Calculated properties

[PBEsol] AgCu7 intermetallic [R-3m]: enthalpy of formation = 0.06 eV per atom
[r2SCAN+rVV10] Ge3Si8C [P3m1] (remark: doubtful: it includes the strain energy of another functional's geometry): enthalpy of formation = 0.22 eV per atom
[PBEsol] LaPtAlGe [Cmcm]: enthalpy of formation = -1.05 eV per atom
[LDA] MgCd2Sn2Te5 (magnesium cadmium tin telluride) [R-3m] (remark: doubtful: it includes the strain energy of another functional's geometry): enthalpy of formation = -0.36 eV per atom
[PET-OMat-S (machine-learned potential)] Fe2PtNi3 intermetallic [P4/mmm]: enthalpy of formation = -0.06 eV per atom
[PBEsol+D3(BJ)] InHgO (indium mercury oxide) [Cmme] (remark: doubtful: it includes the strain energy of another functional's geometry): enthalpy of formation = -0.16 eV per atom
[SevenNet-0 (machine-learned potential)] Y2TaP3O [Immm]: enthalpy of formation = -1.41 eV per atom
[rev-vdW-DF2] Pt4CuAl5 intermetallic [P4/mmm] (remark: doubtful: it includes the strain energy of another functional's geometry): enthalpy of formation = -0.79 eV per atom
[GAM] Ni3Pt2Ag [Cm] (remark: doubtful: it includes the strain energy of another functional's geometry): enthalpy of formation = 0.15 eV per atom
[PET-MAD-S 1.6 (machine-learned potential)] AgCu2SbS4 [I-42m]: enthalpy of formation = -0.29 eV per atom
[OFR2] Ni3Au2AgSb2 (nickel gold silver antimonide) [Amm2] (remark: doubtful: it includes the strain energy of another functional's geometry): enthalpy of formation = 0.11 eV per atom
[r²SCAN] AgCd2GaS4 (silver cadmium gallium sulfide) [I-42m]: enthalpy of formation = -0.72 eV per atom
[SCAN] NbRu2Zn [Fm-3m]: enthalpy of formation = -0.34 eV per atom
[HSE06] Ru2Ge (ruthenium germanide) [P-62m]: enthalpy of formation = -0.08 eV per atom
[PBEsol] ZrNbGe (zirconium niobium germanide) [I4/mmm]: enthalpy of formation = -0.77 eV per atom
[LDA] RhCo3N (rhodium cobalt nitride) [Pm-3m] (remark: doubtful: it includes the strain energy of another functional's geometry): enthalpy of formation = -0.04 eV per atom